CeCuAgIn [#216] was studied in DFT (r2SCAN), where its formation energy equals -0.29 eV per atom. Y₅Co₂B₆ [#166] was studied in r2SCAN+rVV10, where its net magnetic moment equals 0.00 μB per atom. Ge₂SiO₆ [#72] was studied in DFT (r2SCAN), where its volume equals 15.1 Å³ per atom. A dilute C solute in Hf2AlN MAX phase [P63/mmc] was studied in DFT (r2SCAN), where its heat of solution of C on N's site equals -2.03 eV, its heat of solution of C on N's site at saturation equals -0.03 eV and its change of volume by one atom of C on N's site equals 2.2 Å³. Within DFT (r2SCAN), Ti₂InC MAX phase is found to have a shear modulus of 107 GPa and a Young's modulus of 254 GPa. a (010)-oriented tristrontium tungstate surface [#14] was studied in DFT (r2SCAN) (remark: perhaps lowered by a distortion), where its surface energy equals 0.98 J/m². Within the study of a defect (r2SCAN, against HSE06's band edges, with one trapped carrier's self-interaction removed), a magnesium-on-indium substitution in indium sulfide [#141] is found to have a defect's formation energy in mid-gap, under the growth that favours it of 0.88 eV and a defect's formation energy in mid-gap on its cheapest site, under the growth that favours it of 0.62 eV. Within SCAN, Hf₅Si₄ [#92] is found to have a density of 10.63 g/cm³ and a states at Fermi level of 0.52 per eV per atom.